Relaxed structures from a DFT study of an ordered monolayer of the aminosilane C12H29NSi (O-H* + R-SiMe2(NMe2) → O-SiMe2R* + HNMe2, R = octyl) on hydroxylated α-Al2O3(1-102), with 4.1 terminal OH and 4.1 bridging OH per nm²

They can include metastable forms, forms that only their symmetry keeps from distorting, and reference structures, such as a clean host or a free molecule. Many lattices were held, and may come from another functional. Learned potentials proposed many of the starting structures, and made any amorphous part.

A slab (36 Al, 20 C, 56 H, 60 O and 2 Si atoms), relaxed in rev-vdW-DF2 with the first 39 atoms held:
174
Lattice="-5.94 9.0178 0 -6.6137 -2.2544 0 0 0 48" pbc="T T F"
H -1.489 0.597 1
H -5.673 2.852 1
H -9.858 5.106 1
O -1.614 0.006 1.743
O -5.799 2.261 1.743
O -9.983 4.515 1.743
H -4.598 1.31 2.362
H -8.782 3.564 2.362
H -6.353 8.073 2.362
O -4.208 0.655 3.026
O -8.393 2.909 3.026
O -5.964 7.418 3.026
O -2.246 2.509 3.115
O -6.431 4.764 3.115
O -10.615 7.018 3.115
Al -2.318 0.653 3.254
Al -6.503 2.907 3.254
Al -10.687 5.162 3.254
Al -5.601 -0.565 3.575
Al -3.171 3.943 3.575
Al -7.356 6.198 3.575
O -7.16 -1.358 4.113
O -6.412 1.123 4.067
O -4.731 3.15 4.113
O -8.915 5.405 4.113
O -3.983 5.632 4.067
O -8.167 7.887 4.067
Al -7.931 0.289 4.807
Al -5.502 4.797 4.807
Al -9.686 7.052 4.807
Al -4.603 1.466 4.877
Al -8.788 3.721 4.877
Al -6.359 8.23 4.877
O -4.794 -0.462 5.235
O -2.807 1.322 5.219
O -8.979 1.793 5.235
O -6.992 3.576 5.219
O -11.176 5.831 5.219
O -6.55 6.302 5.235
O -7.319 -0.107 6.556
O -5.306 1.715 6.576
O -9.491 3.971 6.577
O -4.892 4.403 6.555
O -9.075 6.659 6.557
O -7.061 8.478 6.577
Al -5.506 -0.198 6.947
Al -2.211 0.921 6.917
Al -6.396 3.176 6.917
Al -3.079 4.31 6.946
Al -10.579 5.434 6.919
Al -7.264 6.567 6.947
O -2.953 2.597 7.643
O -7.139 4.853 7.644
O -11.322 7.108 7.65
O -3.701 0.088 7.662
O -7.885 2.343 7.662
O -5.457 6.855 7.663
Al -7.76 0.63 8.363
Al -4.441 1.764 8.39
Al -8.628 4.02 8.39
Al -5.334 5.143 8.361
Al -9.517 7.397 8.371
Al -6.197 8.527 8.394
O -1.349 0.969 8.731
O -5.531 3.226 8.73
O -3.522 5.044 8.748
O -9.716 5.482 8.734
O -5.949 0.54 8.756
O -7.706 7.305 8.762
O -4.279 -1.361 10.09
O -8.477 0.89 10.073
O -3.847 1.359 10.081
O -8.034 3.613 10.083
O -6.049 5.405 10.072
O -5.607 8.131 10.09
Al -2.054 1.214 10.425
Al -6.234 3.475 10.421
Al -10.419 5.736 10.43
Al -5.327 0.149 10.503
Al -9.528 2.392 10.491
Al -7.097 6.915 10.511
O -6.86 -0.69 11.245
O -1.923 -0.456 11.243
O -6.107 1.801 11.221
O -10.296 4.042 11.183
O -4.433 3.812 11.261
O -8.609 6.064 11.276
Al -7.668 0.993 11.756
Al -5.24 5.511 11.753
Al -9.427 7.755 11.808
Al -4.358 2.041 12.131
Al -8.539 4.278 12.077
Al -6.085 8.818 12.099
O -4.428 0.188 12.223
O -8.607 2.426 12.214
O -6.166 6.949 12.228
O -2.453 2.043 12.339
O -6.645 4.3 12.313
O -10.815 6.533 12.324
H -2.026 1.381 12.989
H -6.237 3.619 12.955
H -10.429 5.844 12.995
O -0.795 0.454 13.64
O -5.102 2.651 13.639
O -9.33 4.855 13.589
H -8.212 6.85 14.118
H -3.419 -0.773 14.308
H -9.479 4.239 14.325
H -7.79 2.266 14.818
C -8.545 7.666 14.785
H -5.484 6.872 15.029
Si -1.115 -0.252 15.105
Si -5.373 2.623 15.269
H -7.504 3.957 15.303
H -5.467 0.176 15.493
C -7.218 2.911 15.51
H -11.288 6.125 15.47
H -4.596 4.971 15.614
H -8.988 7.177 15.667
C -5.568 7.761 15.684
H -3.845 0.784 15.779
H -1.984 1.955 15.935
H -3.275 3.81 15.882
C -4.903 0.971 16.018
C -4.349 3.991 16.055
C -1.401 1.122 16.36
H -7.543 2.672 16.535
H -7.043 -0.725 16.675
H -6.677 5.531 16.771
H -4.506 4.067 17.144
C -5.552 7.331 17.162
H -1.922 0.772 17.267
H -4.864 -1.292 17.421
H -4.567 6.881 17.398
C -5.106 0.855 17.537
C -6.64 6.322 17.542
H -7.636 6.805 17.525
H -6.182 0.952 17.779
H -5.637 8.22 17.814
C -4.584 -0.47 18.107
H -3.477 -0.456 18.113
H -4.608 1.694 18.06
H -7.166 3.752 18.296
C -6.414 5.669 18.909
H -5.354 5.353 18.984
C -7.308 4.45 19.141
H -8.372 4.753 19.109
H -10.409 6.162 19.255
H -6.2 -0.92 19.462
C -5.098 -0.808 19.506
H -7.588 1.749 19.7
H -6.566 6.414 19.715
C -10.418 6.924 20.058
H -4.906 0.035 20.198
H -9.355 7.105 20.312
C -7.027 3.698 20.441
H -8.908 2.632 20.475
H -5.945 3.46 20.497
C -7.83 2.401 20.561
H -10.572 4.309 20.848
H -5.604 8.466 21.011
H -7.241 4.35 21.309
C -11.148 6.342 21.268
C -10.576 4.996 21.715
H -8.146 0.712 21.916
C -7.568 1.647 21.864
H -6.501 1.386 21.961
H -9.517 5.127 22.006
H -11.122 7.06 22.11
H -5.792 6.442 22.582
H -7.84 2.261 22.738
C -4.739 6.61 22.864
H -4.311 5.636 23.149
H -11.347 5 23.758

A slab (36 Al, 20 C, 56 H, 60 O and 2 Si atoms), relaxed in rev-vdW-DF2 with the first 39 atoms held:
174
Lattice="12.5537 -6.7633 0 2.4292 4.5089 0 0 0 48" pbc="T T F"
H 13.494 -1.657 1
H 9.31 0.597 1
H 5.125 2.852 1
O 13.369 -2.248 1.743
O 9.184 0.006 1.743
O 5 2.261 1.743
H 10.385 -0.945 2.362
H 6.201 1.31 2.362
H 2.016 3.564 2.362
O 10.775 -1.6 3.026
O 6.59 0.655 3.026
O 2.405 2.909 3.026
O 10.308 -4.254 3.115
O 6.123 -1.999 3.115
O 1.938 0.255 3.115
Al 12.665 -1.601 3.254
Al 8.48 0.653 3.254
Al 4.296 2.907 3.254
Al 9.382 -2.82 3.575
Al 5.198 -0.565 3.575
Al 1.013 1.689 3.575
O 12.008 -5.867 4.113
O 7.823 -3.613 4.113
O 12.756 -3.385 4.067
O 3.639 -1.358 4.113
O 8.571 -1.131 4.067
O 4.387 1.123 4.067
Al 11.237 -4.22 4.807
Al 7.052 -1.966 4.807
Al 2.868 0.289 4.807
Al 10.38 -0.788 4.877
Al 6.195 1.466 4.877
Al 2.01 3.721 4.877
O 10.189 -2.716 5.235
O 12.176 -0.933 5.219
O 6.004 -0.462 5.235
O 7.991 1.322 5.219
O 1.819 1.793 5.235
O 3.807 3.576 5.219
O 11.851 -4.614 6.556
O 13.865 -2.793 6.578
O 7.661 -2.358 6.554
O 9.676 -0.537 6.574
O 3.475 -0.106 6.559
O 5.488 1.716 6.579
Al 9.474 -2.452 6.945
Al 12.775 -1.332 6.917
Al 5.286 -0.196 6.947
Al 8.583 0.924 6.917
Al 1.111 2.056 6.948
Al 4.402 3.179 6.921
O 9.602 -4.164 7.641
O 5.41 -1.909 7.641
O 11.284 -2.163 7.657
O 7.091 0.091 7.661
O 1.233 0.345 7.653
O 2.913 2.342 7.668
Al 11.412 -3.874 8.358
Al 7.218 -1.621 8.357
Al 10.539 -0.487 8.382
Al 3.032 0.633 8.381
Al 6.352 1.766 8.392
Al 2.173 4.018 8.399
O 11.209 -5.79 8.729
O 7.017 -3.537 8.724
O 9.032 -1.715 8.744
O 2.836 -1.282 8.742
O 13.221 -3.97 8.758
O 4.842 0.543 8.765
O 10.702 -3.609 10.066
O 6.501 -1.359 10.061
O 11.133 -0.889 10.075
O 2.329 0.888 10.108
O 6.94 1.371 10.084
O 2.767 3.614 10.091
Al 10.503 -5.534 10.418
Al 6.309 -3.287 10.417
Al 2.133 -1.035 10.441
Al 13.836 -4.364 10.508
Al 9.648 -2.108 10.486
Al 5.451 0.15 10.511
O 8.131 -2.95 11.234
O 13.054 -2.705 11.209
O 8.874 -0.462 11.193
O 12.309 -5.202 11.267
O 3.928 -0.694 11.29
O 4.686 1.803 11.257
Al 7.316 -1.266 11.739
Al 11.497 -3.505 11.763
Al 3.125 1 11.828
Al 14.784 -2.461 12.125
Al 10.638 -0.209 12.066
Al 6.475 2.034 12.107
O 10.561 -2.065 12.217
O 6.383 0.169 12.197
O 2.171 2.448 12.226
O 10.095 -4.718 12.286
O 5.937 -2.487 12.294
O 1.705 -0.213 12.371
H 10.511 -5.396 12.938
H 6.356 -3.152 12.974
H 2.078 -0.879 13.024
O 14.015 -1.852 13.63
O 9.924 0.467 13.583
O 5.889 2.55 13.711
H 3.904 0.176 13.967
H 9.762 -0.127 14.335
H 3.18 1.822 14.33
H 11.536 -3.618 14.419
H 13.066 -4.564 14.459
H 6.638 -0.454 14.56
C 3.814 0.999 14.707
H 9.514 -4.652 14.932
C 12.476 -3.793 14.977
Si 13.419 -2.201 15.135
Si 5.536 1.662 15.063
H 7.809 0.716 15.173
C 6.805 0.288 15.362
H 3.285 0.554 15.562
C 12.165 -0.9 15.7
H 12.173 -4.182 15.963
H 11.214 -1.404 15.954
H 0.64 0.477 16.239
H 2.598 3.277 16.268
C 14.773 -2.457 16.421
H 2.273 -0.983 16.506
H 10.064 -4.865 16.596
H 7.199 -1.437 16.627
C 5.432 2.714 16.609
C 6.779 -0.418 16.735
H 6.936 -3.713 16.809
H 3.972 -1.358 16.893
H 5.732 -0.568 17.057
H 5.093 2.077 17.445
H 9.419 -0.754 17.663
C 9.054 0.288 17.743
H 9.155 -3.038 17.949
C 14.262 -2.332 17.867
C 7.53 0.286 17.871
H 13.325 -2.912 17.971
H 7.181 1.329 17.975
H 11.56 -5.789 18.081
H 1.956 0.565 18.156
H 3.023 2.919 18.656
H 9.184 -4.578 18.817
H 7.268 -0.215 18.822
C 7.294 -3.533 18.935
C 8.82 -3.535 18.881
C 2.697 3.939 18.93
H 6.931 -2.489 19
H 11.345 -2.362 19.075
C 1.501 0.314 19.133
H 4.222 0.825 19.309
H 2.846 -1.319 19.532
H 1.193 1.278 19.583
H 9.392 0.484 19.871
H 2.171 3.838 19.9
H 11.394 -3.889 19.984
C 11.001 -2.857 19.998
C 2.553 -0.366 20.011
C 9.475 -2.851 20.081
H 9.109 -1.811 20.153
C 3.809 0.464 20.273
H 5.262 -1.133 20.368
H 6.523 1.088 20.624
H 3.544 1.371 20.848
H 11.464 -2.334 20.85
H 9.148 -3.356 21.009
H 2.096 -0.645 20.98
C 4.895 -0.317 21.019
C 6.065 0.553 21.472
H 4.444 -0.814 21.897
H 6.854 -0.049 21.952
H 5.734 1.314 22.198

A slab (36 Al, 20 C, 56 H, 60 O and 2 Si atoms), relaxed in rev-vdW-DF2 with the first 39 atoms held:
174
Lattice="-5.94 9.0178 0 -6.6137 -2.2544 0 0 0 48" pbc="T T F"
H -1.489 0.597 1
H -5.673 2.852 1
H -9.858 5.106 1
O -1.614 0.006 1.743
O -5.799 2.261 1.743
O -9.983 4.515 1.743
H -4.598 1.31 2.362
H -8.782 3.564 2.362
H -6.353 8.073 2.362
O -4.208 0.655 3.026
O -8.393 2.909 3.026
O -5.964 7.418 3.026
O -2.246 2.509 3.115
O -6.431 4.764 3.115
O -10.615 7.018 3.115
Al -2.318 0.653 3.254
Al -6.503 2.907 3.254
Al -10.687 5.162 3.254
Al -5.601 -0.565 3.575
Al -3.171 3.943 3.575
Al -7.356 6.198 3.575
O -7.16 -1.358 4.113
O -6.412 1.123 4.067
O -4.731 3.15 4.113
O -8.915 5.405 4.113
O -3.983 5.632 4.067
O -8.167 7.887 4.067
Al -7.931 0.289 4.807
Al -5.502 4.797 4.807
Al -9.686 7.052 4.807
Al -4.603 1.466 4.877
Al -8.788 3.721 4.877
Al -6.359 8.23 4.877
O -4.794 -0.462 5.235
O -2.807 1.322 5.219
O -8.979 1.793 5.235
O -6.992 3.576 5.219
O -11.176 5.831 5.219
O -6.55 6.302 5.235
O -7.319 -0.106 6.557
O -5.306 1.715 6.577
O -9.491 3.971 6.577
O -4.892 4.404 6.555
O -9.076 6.659 6.558
O -7.061 8.479 6.577
Al -5.507 -0.198 6.947
Al -2.211 0.922 6.917
Al -6.396 3.177 6.917
Al -3.079 4.31 6.946
Al -10.579 5.434 6.918
Al -7.264 6.567 6.946
O -2.953 2.597 7.644
O -7.139 4.853 7.645
O -11.322 7.109 7.649
O -3.702 0.089 7.662
O -7.886 2.343 7.662
O -5.457 6.855 7.662
Al -7.76 0.631 8.363
Al -4.442 1.764 8.39
Al -8.628 4.02 8.39
Al -5.334 5.143 8.361
Al -9.517 7.398 8.37
Al -6.198 8.528 8.393
O -1.349 0.969 8.731
O -5.531 3.226 8.73
O -3.522 5.045 8.748
O -9.716 5.483 8.734
O -5.949 0.54 8.757
O -7.706 7.306 8.761
O -4.28 -1.36 10.089
O -8.476 0.891 10.074
O -3.848 1.36 10.082
O -8.034 3.614 10.084
O -6.049 5.406 10.071
O -5.608 8.131 10.089
Al -2.054 1.215 10.425
Al -6.234 3.476 10.422
Al -10.421 5.736 10.43
Al -5.328 0.151 10.503
Al -9.528 2.393 10.492
Al -7.096 6.916 10.51
O -6.86 -0.689 11.247
O -1.924 -0.455 11.242
O -6.106 1.802 11.222
O -10.296 4.043 11.184
O -4.433 3.813 11.261
O -8.61 6.066 11.274
Al -7.669 0.994 11.758
Al -5.24 5.512 11.753
Al -9.428 7.756 11.802
Al -4.357 2.042 12.132
Al -8.538 4.28 12.077
Al -6.087 8.818 12.101
O -4.426 0.188 12.226
O -8.607 2.428 12.215
O -6.167 6.949 12.228
O -2.454 2.043 12.339
O -6.645 4.301 12.311
O -10.816 6.535 12.325
H -2.026 1.379 12.988
H -6.236 3.618 12.953
H -10.427 5.847 12.995
O -0.807 0.451 13.64
O -5.105 2.657 13.638
O -9.328 4.864 13.587
H -8.208 6.828 14.197
H -9.463 4.261 14.336
H -3.411 -0.796 14.368
C -8.526 7.662 14.849
H -7.775 2.342 14.87
H -5.446 6.904 15.033
Si -1.099 -0.239 15.119
Si -5.349 2.666 15.272
H -7.452 4.042 15.297
H -11.263 6.172 15.445
H -5.457 0.222 15.503
C -7.184 2.998 15.534
H -4.538 5.008 15.585
C -5.531 7.798 15.683
H -3.835 0.824 15.793
H -3.22 3.834 15.808
H -8.95 7.201 15.755
H -1.975 1.969 15.94
C -4.892 1.015 16.031
C -4.285 4.026 16.019
C -1.376 1.146 16.362
H -7.5 2.797 16.57
H -7.017 -0.688 16.655
H -6.577 5.557 16.811
H -4.401 4.106 17.113
C -5.478 7.381 17.163
H -1.876 0.801 17.282
H -4.823 -1.247 17.42
H -11.095 4.695 17.383
C -5.099 0.893 17.55
C -6.54 6.357 17.573
H -7.545 6.821 17.57
H -6.177 0.974 17.788
H -5.567 8.274 17.81
C -4.557 -0.426 18.113
H -3.451 -0.394 18.119
H -4.614 1.738 18.077
H -6.986 3.773 18.379
C -6.277 5.723 18.942
H -5.209 5.429 19.001
C -7.14 4.49 19.207
H -8.211 4.767 19.173
H -10.306 6.205 19.263
H -6.159 -0.939 19.465
C -5.062 -0.785 19.509
H -6.428 6.473 19.743
H -7.375 1.802 19.846
C -10.333 6.972 20.061
H -4.902 0.063 20.204
H -9.274 7.194 20.303
C -6.834 3.779 20.524
H -8.695 2.682 20.625
H -5.748 3.563 20.577
C -7.612 2.473 20.694
H -10.358 4.364 20.895
H -12.09 6.187 21.037
C -11.027 6.374 21.284
H -7.052 4.453 21.375
C -10.387 5.066 21.749
C -7.308 1.76 22.011
H -9.333 5.253 22.027
H -7.867 0.816 22.102
H -6.235 1.522 22.093
H -11.029 7.106 22.114
H -5.551 6.435 22.649
H -7.574 2.393 22.874
C -4.507 6.666 22.918
H -4.024 5.724 23.222
H -11.143 5.077 23.797

A slab (24 Al, 10 C, 30 H, 40 O and 1 Si atoms), relaxed in rev-vdW-DF2 with the first 26 atoms held:
105
Lattice="-1.7554 6.7633 0 -6.6137 -2.2544 0 0 0 48" pbc="T T F"
H -1.489 0.597 1
H -5.673 2.852 1
O -1.614 0.007 1.743
O -5.798 2.261 1.743
H -4.598 1.31 2.362
H -2.169 5.819 2.362
O -4.208 0.655 3.026
O -1.779 5.164 3.026
O -2.246 2.509 3.115
O -6.431 4.764 3.115
Al -2.318 0.653 3.254
Al -6.503 2.907 3.254
Al -5.601 -0.565 3.575
Al -3.171 3.944 3.575
O -0.546 0.896 4.113
O -6.412 1.123 4.067
O -4.731 3.15 4.113
O -3.983 5.632 4.067
Al -1.317 2.543 4.807
Al -5.502 4.798 4.807
Al -4.603 1.466 4.877
Al -2.174 5.975 4.877
O -4.794 -0.462 5.235
O -2.807 1.322 5.219
O -6.992 3.576 5.219
O -2.365 4.047 5.235
O -5.305 1.716 6.576
O -0.706 2.15 6.556
O -4.89 4.404 6.556
O -2.876 6.225 6.577
Al -5.508 -0.197 6.946
Al -2.21 0.924 6.918
Al -6.395 3.177 6.918
Al -3.077 4.312 6.947
O -2.952 2.599 7.647
O -7.137 4.853 7.645
O -3.7 0.09 7.661
O -1.271 4.599 7.663
Al -4.441 1.765 8.391
Al -1.147 2.888 8.366
Al -5.33 5.142 8.361
Al -2.012 6.275 8.391
O -1.347 0.973 8.733
O -5.531 3.226 8.73
O -5.95 0.54 8.755
O -3.519 5.049 8.755
O -4.289 -1.36 10.07
O -3.848 1.363 10.083
O -1.857 3.15 10.082
O -8.031 3.618 10.085
Al -2.052 1.224 10.429
Al -6.232 3.475 10.425
Al -5.335 0.15 10.5
Al -2.904 4.658 10.502
O -1.92 -0.457 11.215
O -6.105 1.797 11.219
O -6.859 -0.691 11.261
O -4.423 3.817 11.257
Al -1.054 3.252 11.776
Al -5.239 5.507 11.755
Al -4.355 2.035 12.112
Al -1.905 6.558 12.096
O -4.415 0.179 12.216
O -1.983 4.697 12.228
O -2.454 2.043 12.344
O -6.629 4.291 12.313
H -2.034 1.363 13.001
H -6.228 3.613 12.975
O -0.856 0.455 13.618
O -5.129 2.624 13.626
H -1.028 -0.162 14.351
H -2.726 4.264 14.626
H -4.208 5.198 15.005
Si -4.636 2.769 15.204
H -4.157 0.346 15.271
H -2.628 1.272 15.274
C -3.589 4.332 15.309
H -7.113 4.685 15.46
C -3.654 1.24 15.676
H -6.904 2.225 16.042
C -6.124 2.95 16.347
H -3.228 4.534 16.329
C -6.718 4.364 16.445
H -7.046 -0.57 16.598
H -5.919 5.086 16.697
H -3.582 1.125 16.77
H -2.013 6.014 17.265
H -5.8 2.624 17.357
C -7.824 4.485 17.494
C -6.676 -0.879 17.596
H -2.175 3.108 17.62
H -5.889 -0.149 17.867
H -1.959 0.677 18.35
H -7.419 4.184 18.48
H -4.196 4.474 18.531
C -1.209 1.452 18.604
C -1.897 2.816 18.65
H -1.18 3.585 18.996
H -3.847 2.06 19.193
C -3.144 2.843 19.536
C -3.851 4.199 19.542
H -0.836 1.19 19.613
H -3.174 4.999 19.887
H -4.732 4.196 20.203
H -2.863 2.565 20.568

A slab (24 Al, 10 C, 30 H, 40 O and 1 Si atoms), relaxed in rev-vdW-DF2 with the first 26 atoms held:
105
Lattice="8.3691 -4.5089 0 2.4292 4.5089 0 0 0 48" pbc="T T F"
H 9.31 0.597 1
H 5.125 2.852 1
O 9.184 0.006 1.743
O 5 2.261 1.743
H 6.201 1.31 2.362
H 2.016 3.564 2.362
O 6.59 0.655 3.026
O 2.405 2.909 3.026
O 6.123 -1.999 3.115
O 1.938 0.255 3.115
Al 8.48 0.653 3.254
Al 4.296 2.907 3.254
Al 5.198 -0.565 3.575
Al 1.013 1.689 3.575
O 7.823 -3.613 4.113
O 3.639 -1.358 4.113
O 8.571 -1.131 4.067
O 4.387 1.123 4.067
Al 7.052 -1.966 4.807
Al 2.868 0.289 4.807
Al 6.195 1.466 4.877
Al 2.01 3.721 4.877
O 6.004 -0.462 5.235
O 7.991 1.322 5.219
O 1.82 1.793 5.235
O 3.807 3.576 5.219
O 7.663 -2.358 6.555
O 9.678 -0.537 6.576
O 3.477 -0.104 6.558
O 5.491 1.716 6.577
Al 9.477 -2.451 6.946
Al 5.287 -0.196 6.946
Al 8.586 0.924 6.917
Al 4.404 3.18 6.919
O 5.413 -1.909 7.643
O 1.232 0.347 7.649
O 7.095 0.092 7.662
O 2.913 2.346 7.665
Al 7.22 -1.62 8.359
Al 3.035 0.636 8.375
Al 6.353 1.767 8.391
Al 2.172 4.022 8.39
O 7.018 -3.535 8.726
O 2.837 -1.281 8.735
O 9.033 -1.715 8.751
O 4.845 0.544 8.759
O 6.5 -1.357 10.067
O 2.338 0.894 10.095
O 6.939 1.368 10.088
O 2.767 3.625 10.083
Al 6.308 -3.284 10.416
Al 2.14 -1.029 10.433
Al 9.65 -2.114 10.493
Al 5.448 0.152 10.506
O 8.121 -2.949 11.243
O 8.864 -0.452 11.194
O 4.687 1.803 11.243
O 3.938 -0.698 11.269
Al 7.311 -1.259 11.746
Al 3.13 1.002 11.832
Al 10.621 -0.206 12.066
Al 6.468 2.038 12.097
O 6.382 0.175 12.221
O 2.157 2.453 12.2
O 5.927 -2.475 12.313
O 1.715 -0.226 12.316
H 6.337 -3.142 12.984
H 2.102 -0.879 12.98
H 4.09 0.229 13.644
O 9.934 0.449 13.607
O 5.836 2.606 13.676
H 3.053 1.722 14.054
H 9.746 -0.151 14.348
C 3.755 0.951 14.419
H 6.861 -0.107 15.024
Si 5.297 1.82 15.018
H 3.207 0.348 15.149
H 5.949 -2.656 15.375
C 6.59 0.674 15.76
H 1.543 -0.799 16.011
C 7.843 1.424 16.242
C 4.725 2.99 16.377
H 9.067 -0.357 16.495
H 8.259 -3.01 16.566
H 6.123 0.142 16.614
H 5.119 -2.22 16.868
H 3.105 -0.953 16.866
C 8.804 0.561 17.061
H 4.237 2.381 17.158
C 7.654 -3.216 17.471
H 2.041 1.238 17.816
H 7.392 -2.227 17.893
H 8.276 0.201 17.966
H 2.695 3.989 18.118
C 8.49 -3.997 18.485
C 1.488 1.133 18.771
H 4.302 0.921 19.046
H 1.358 2.16 19.162
H 7.921 -4.088 19.431
H 2.414 -0.721 19.374
C 2.327 0.313 19.752
C 3.723 0.889 19.985
H 3.669 1.918 20.376
H 1.789 0.242 20.716
H 4.296 0.285 20.707

A slab (24 Al, 10 C, 30 H, 40 O and 1 Si atoms), relaxed in rev-vdW-DF2 with the first 26 atoms held:
105
Lattice="-1.7554 6.7633 0 -6.6137 -2.2544 0 0 0 48" pbc="T T F"
H -1.489 0.597 1
H -5.673 2.852 1
O -1.614 0.007 1.743
O -5.798 2.261 1.743
H -4.598 1.31 2.362
H -2.169 5.819 2.362
O -4.208 0.655 3.026
O -1.779 5.164 3.026
O -2.246 2.509 3.115
O -6.431 4.764 3.115
Al -2.318 0.653 3.254
Al -6.503 2.907 3.254
Al -5.601 -0.565 3.575
Al -3.171 3.944 3.575
O -0.546 0.896 4.113
O -6.412 1.123 4.067
O -4.731 3.15 4.113
O -3.983 5.632 4.067
Al -1.317 2.543 4.807
Al -5.502 4.798 4.807
Al -4.603 1.466 4.877
Al -2.174 5.975 4.877
O -4.794 -0.462 5.235
O -2.807 1.322 5.219
O -6.992 3.576 5.219
O -2.365 4.047 5.235
O -5.305 1.716 6.577
O -0.706 2.15 6.556
O -4.89 4.404 6.556
O -2.876 6.225 6.577
Al -5.508 -0.197 6.946
Al -2.21 0.924 6.918
Al -6.395 3.177 6.917
Al -3.077 4.312 6.947
O -2.952 2.599 7.646
O -7.138 4.853 7.644
O -3.701 0.09 7.661
O -1.271 4.598 7.663
Al -4.441 1.765 8.391
Al -1.148 2.888 8.366
Al -5.331 5.142 8.361
Al -2.013 6.275 8.391
O -1.347 0.973 8.734
O -5.531 3.226 8.731
O -5.95 0.54 8.755
O -3.52 5.049 8.755
O -4.289 -1.36 10.071
O -3.848 1.363 10.084
O -1.857 3.15 10.082
O -8.032 3.618 10.085
Al -2.052 1.223 10.429
Al -6.233 3.475 10.424
Al -5.336 0.148 10.5
Al -2.905 4.658 10.502
O -1.92 -0.457 11.216
O -6.106 1.797 11.217
O -6.86 -0.691 11.26
O -4.423 3.817 11.257
Al -1.055 3.252 11.775
Al -5.24 5.506 11.757
Al -4.356 2.034 12.11
Al -1.906 6.559 12.097
O -4.415 0.178 12.216
O -1.983 4.698 12.228
O -2.455 2.043 12.344
O -6.63 4.291 12.313
H -2.034 1.365 13
H -6.229 3.61 12.973
O -0.854 0.461 13.618
O -5.135 2.623 13.621
H -1.029 -0.154 14.351
H -2.753 4.297 14.581
H -4.235 5.226 14.974
Si -4.645 2.796 15.197
H -4.159 0.377 15.302
H -2.632 1.308 15.284
C -3.608 4.366 15.276
H -7.108 4.729 15.433
C -3.656 1.279 15.691
H -6.921 2.266 16.016
C -6.14 2.986 16.33
H -3.233 4.576 16.29
C -6.726 4.404 16.422
H -0.453 1.725 16.557
H -5.924 5.119 16.684
H -3.58 1.181 16.786
H -2.032 6.064 17.224
H -5.829 2.659 17.342
C -7.841 4.531 17.46
C -6.687 -0.83 17.554
H -2.161 3.171 17.579
H -5.894 -0.1 17.809
H -1.962 0.738 18.34
H -7.447 4.229 18.45
H -4.17 4.562 18.479
C -1.208 1.515 18.575
C -1.892 2.881 18.612
H -1.176 3.649 18.961
H -3.854 2.141 19.132
C -3.146 2.915 19.487
C -3.842 4.277 19.493
H -0.821 1.263 19.582
H -3.163 5.068 19.853
H -4.732 4.277 20.142
H -2.879 2.627 20.52
